Calculated properties

Calculations on In2AlAs3 in P3m1 with PBE+D3(BJ) yield a calculated minimum direct band gap of 0.154 eV.

Calculations on CaBi2O6 in P4_2/mnm, #136 with GGA-PBE yield a density of 6.902 g/cc, an average nearest-neighbor distance of 2.173 Å, a lattice parameter a of 5.092 Å, a cell parameter along the c axis of 10.28 Å and a mean bond length between the Ca site and its 6 nearest neighbours of 2.307 Å.

With r²SCAN, we obtain for a 2D form of MnPO3 (remark: not the ground state) a highest spin moment of any atom of 4.287 μ_B.

Calculations on CuZn2O3 in Cm, #8 with GGA-PBEsol (remark: doubtful) yield a near-Fermi-level density of states (DOS, window half-width ≈ 0.4 eV) of 0.493 states/eV per atom and a spin polarization ratio near the Fermi energy of -19.33 %.